Computed values

[WC] TiCr2SiC4 in P3m1, no. 156 (remark: doubtful: the average over energy may be far from the value at the Fermi level itself, and can even change the other way): DOS near EF (about ±0.2 eV) = 0.383 states/eV per atom
[DFT-PBEsol] La2Rh4NiPtB2 in I4/mmm, no. 139: DOS near EF (about ±0.2 eV) = 0.138 states/eV per atom, Voigt–Reuss–Hill shear modulus = 62.09 GPa, polycrystalline Young's modulus (Hill) = 167.2 GPa, C11 = 279.9 GPa, C12 = 151.3 GPa, C13 = 115.1 GPa